SiGe (F-43m) with Mg on 1.56% of the Si sites (3.7×10²⁰ cm⁻³), ordered alloy, periodic array of neutral dopants, at the undoped r2SCAN lattice, no spin-orbit coupling / TASK on r²SCAN geometries (remark: not checked against measurements; its carriers are neither clearly free nor bound) / total spin moment per impurity: 0.20 μ_B / magnetisation projected onto the Mg atom: 0.01 μ_B / magnetic moment μNN on the neighbors of Mg: 0.05 μ_B
MgZnO2 (Pmc21) with W on 12.5% of the Mg sites (2.6×10²¹ cm⁻³), ordered alloy, periodic array of neutral dopants, at the undoped r2SCAN lattice, no spin-orbit coupling / TASK on r²SCAN geometries (remark: not checked against measurements; the host is distorted throughout the cell) / total spin moment per impurity: 2 μ_B / magnetisation projected onto the W atom: 1.48 μ_B / magnetic moment μNN on the neighbors of W: 0.14 μ_B
cubic BN (F-43m) with Si on 3.12% of the N sites (2.7×10²¹ cm⁻³), periodic array of neutral dopants, at the undoped r2SCAN lattice, site symmetry 3m, no spin-orbit coupling / TASK on r²SCAN geometries (remark: not checked against measurements; another form is close in energy, and other methods may prefer it) / total spin moment per impurity: 1 μ_B / magnetisation projected onto the Si atom: 0.22 μ_B / magnetic moment μNN on the neighbors of Si: 0.29 μ_B
ZnTe:In (F-43m, N_In = 2.8×10²⁰ cm⁻³, 1.56% of Zn sites), periodic array of neutral dopants, at the undoped r2SCAN+rVV10 lattice, no spin-orbit coupling / LAK on r²SCAN geometries (remark: not checked against measurements) / total spin moment per impurity: 0.99 μ_B / magnetisation projected onto the In atom: 0.23 μ_B / magnetic moment μNN on the neighbors of In: 0.42 μ_B
MgZnO2 (Pmc21) with Ce on 6.25% of the Zn sites (1.3×10²¹ cm⁻³), ordered alloy, periodic array of neutral dopants, at the undoped r2SCAN lattice, no spin-orbit coupling / LAK on r²SCAN geometries (remark: not checked against measurements) / total spin moment per impurity: 1.02 μ_B / magnetisation projected onto the Ce atom: 1.00 μ_B / magnetic moment μNN on the neighbors of Ce: -0.04 μ_B
2H-phase MoTe₂ (P63/mmc) with 1.56% Br-for-Te substitution (dopant concentration 4.1×10²⁰ cm⁻³), bulk layered crystal, periodic array of neutral dopants, at the undoped r2SCAN+rVV10 lattice, site symmetry 3m, no spin-orbit coupling / LAK on r²SCAN+rVV10 geometries (remark: not checked against measurements; another form is close in energy, and other methods may prefer it) / total spin moment per impurity: 0.30 μ_B / magnetisation projected onto the Br atom: 0.00 μ_B / magnetic moment μNN on the neighbors of Br: 0.32 μ_B
GaN (P63mc) with Ca on 2.78% of the Ga sites (1.2×10²¹ cm⁻³), periodic array of neutral dopants, at the undoped r2SCAN lattice, no spin-orbit coupling / r²SCAN (remark: not checked against measurements; its carriers are neither clearly free nor bound) / total spin moment per impurity: 1 μ_B / magnetisation projected onto the Ca atom: 0.04 μ_B / magnetic moment μNN on the neighbors of Ca: 0.46 μ_B
β-Ga2O3 (C2/m) with Pb on 4.17% of the Ga sites (1.6×10²¹ cm⁻³), periodic array of neutral dopants, site beside 6 O, at the undoped r2SCAN lattice, site symmetry m, no spin-orbit coupling / r²SCAN (remark: not checked against measurements; another form is close in energy, and other methods may prefer it; its carriers are neither clearly free nor bound) / total spin moment per impurity: 0.96 μ_B / magnetisation projected onto the Pb atom: 0.32 μ_B / magnetic moment μNN on the neighbors of Pb: 0.56 μ_B
AlP:Si (F-43m, N_Si = 7.6×10²⁰ cm⁻³, 3.12% of P sites), periodic array of neutral dopants, at the undoped r2SCAN lattice, site symmetry -43m, no spin-orbit coupling / TASK on r²SCAN geometries (remark: not checked against measurements; another form is close in energy, and other methods may prefer it; its carriers are neither clearly free nor bound) / total spin moment per impurity: 0.99 μ_B / magnetisation projected onto the Si atom: 0.15 μ_B / magnetic moment μNN on the neighbors of Si: 0.07 μ_B
rutile GeO₂ (P42/mnm) with Mo at 4.17% of the Ge positions and a dopant density of 1.5 × 10²¹ /cm³, periodic array of neutral dopants, at the undoped r2SCAN lattice, no spin-orbit coupling / r²SCAN (remark: not checked against measurements) / total spin moment per impurity: 2 μ_B / magnetisation projected onto the Mo atom: 1.65 μ_B / magnetic moment μNN on the neighbors of Mo: 0.05 μ_B
cubic ZnS:In (F-43m) with In_Zn on 3.12% of Zn sites, 8.0×10²⁰ cm⁻³, periodic array of neutral dopants, at the undoped r2SCAN lattice, no spin-orbit coupling / TASK on r²SCAN geometries (remark: not checked against measurements) / total spin moment per impurity: 1 μ_B / magnetisation projected onto the In atom: 0.21 μ_B / magnetic moment μNN on the neighbors of In: 0.36 μ_B
ZnO (P63mc) with V on 6.25% of the Zn sites (2.6×10²¹ cm⁻³), periodic array of neutral dopants, at the undoped r2SCAN lattice, no spin-orbit coupling / r²SCAN (remark: not checked against measurements) / total spin moment per impurity: 2.04 μ_B / magnetisation projected onto the V atom: 1.85 μ_B / magnetic moment μNN on the neighbors of V: 0.01 μ_B